We ran r²SCAN on Si3N4 (C2/m) and found that its density is 3.03 g/cm³ and its cohesive energy is 5.87 eV/atom. Experiment gives Si3N4 (hexagonal) a cohesive energy of 5.93 eV per atom (atomization energy from thermochemical data at 298 K). Experiment gives Si3N4 (phase not stated) a density of 3.2 g/cm³.
When Ga23Sn2As23 (Pmm2) is calculated with r²SCAN, the density is 5.30 g/cm³, the energy above competing phases is 33 meV/atom and the cohesive energy is 3.27 eV/atom.
When Hg$_2$Ag$_3$Lu (P-62m, No. 189) is calculated with r²SCAN, the density is 12.48 g/cm³, the cohesive energy is 2.47 eV/atom and the states at Fermi level is 0.363 per eV per atom.
We ran r²SCAN on ScNbGa (P4/nmm) and found that its density is 5.93 g/cm³, its energy above competing phases is -3 meV/atom, its cohesive energy is 4.91 eV/atom and its states at Fermi level is 0.38 per eV per atom.
We ran r²SCAN on MgMo3Se4 (P1) and found that its density is 6.37 g/cm³, its energy above competing phases is 11 meV/atom and its cohesive energy is 4.37 eV/atom.
We ran r²SCAN on Cu$_3$Pt$_6$Ti$_7$N$_3$ (Pm-3m, No. 221) and found that its density is 11.66 g/cm³, its energy above competing phases is 133 meV/atom, its cohesive energy is 5.94 eV/atom and its states at Fermi level is 0.44 per eV per atom.
When CdBaKPTe (Cmc2$_1$, No. 36) is calculated with r2SCAN+rVV10, the density is 4.38 g/cm³, the energy above competing phases is 155 meV/atom and the cohesive energy is 3.11 eV/atom.
When Zr$_2$GeSiSe$_2$ (P2$_1$/m, No. 11) is calculated with r²SCAN, the density is 6.43 g/cm³, the energy above competing phases is 1 meV/atom, the cohesive energy is 5.35 eV/atom and the states at Fermi level is 0.10 per eV per atom.
When SnZr$_3$ (P4/mmm, No. 123) (nonmagnetic calculation) is calculated with r²SCAN, the density is 7.07 g/cm³, the cohesive energy is 5.44 eV/atom and the states at Fermi level is 1.013 per eV per atom.
When trigermanium tetranitride (R3c, No. 161) is calculated with r²SCAN, the density is 5.23 g/cm³, the energy above competing phases is 37 meV/atom and the cohesive energy is 4.49 eV/atom. Experimentally, Ge3N4 (phase not stated) has a density of 5.25 g/cm³ (300 K).
When Hf$_{10}$La$_6$TlSe$_6$S$_{20}$ (C2/m, No. 12) is calculated with r²SCAN, the density is 6.07 g/cm³, the energy above competing phases is 1 meV/atom, the cohesive energy is 5.77 eV/atom and the states at Fermi level is 0.29 per eV per atom.
When Re$_7$CN$_2$ (P-6m2, No. 187) is calculated with r²SCAN, the density is 18.95 g/cm³, the energy above competing phases is 5 meV/atom, the cohesive energy is 7.09 eV/atom and the states at Fermi level is 0.29 per eV per atom.
We ran r²SCAN on MnTa3O6 (Immm) and found that its density is 9.89 g/cm³, its energy above competing phases is 35 meV/atom, its cohesive energy is 7.00 eV/atom and its states at Fermi level is 0.20 per eV per atom.
We ran r²SCAN on SnCaN2 (R-3m) and found that its density is 5.94 g/cm³, its energy above competing phases is -85 meV/atom and its cohesive energy is 4.33 eV/atom.
We ran r2SCAN+rVV10 on Sc2HfN3 (P-3m1) and found that its density is 7.56 g/cm³, its energy above competing phases is 13 meV/atom, its cohesive energy is 7.15 eV/atom and its states at Fermi level is 0.17 per eV per atom.
We ran r²SCAN on Ga$_2$Zr$_3$N$_2$ (R-3m, No. 166) and found that its density is 6.80 g/cm³, its energy above competing phases is 219 meV/atom, its cohesive energy is 5.79 eV/atom and its states at Fermi level is 0.70 per eV per atom.
When SnFeHf (F-43m, No. 216) is calculated with r²SCAN, the density is 9.75 g/cm³, the energy above competing phases is 129 meV/atom, the cohesive energy is 4.90 eV/atom and the states at Fermi level is 0.38 per eV per atom.
We ran r2SCAN+D4 on Bi$_3$Zr (P2$_1$/m, No. 11) and found that its density is 10.29 g/cm³ and its states at Fermi level is 0.30 per eV per atom.
When SnZr$_3$O$_7$ (Pmmn, No. 59) is calculated with r²SCAN, the density is 6.15 g/cm³, the energy above competing phases is 57 meV/atom and the cohesive energy is 6.92 eV/atom.
When ThPbI$_6$ (P-31c, No. 163) is calculated with r2SCAN+rVV10, the density is 5.48 g/cm³, the energy above competing phases is 5 meV/atom and the cohesive energy is 3.42 eV/atom.
When Ca8(OH)14Te·H2O (Cm) is calculated with r2SCAN+rVV10, the density is 2.40 g/cm³, the energy above competing phases is 43 meV/atom and the cohesive energy is 4.44 eV/atom.
When GeMoO5 (P4/n) is calculated with r²SCAN, the density is 4.73 g/cm³, the energy above competing phases is 56 meV/atom and the cohesive energy is 5.29 eV/atom.
When SrRb$_2$B$_3$CN$_2$ (C2, No. 5) is calculated with r2SCAN+rVV10, the density is 2.34 g/cm³, the energy above competing phases is 86 meV/atom and the cohesive energy is 5.11 eV/atom.
We ran r²SCAN on La5Nd2O10 (R-3m) and found that its density is 6.83 g/cm³, its energy above competing phases is 41 meV/atom and its states at Fermi level is 0.14 per eV per atom.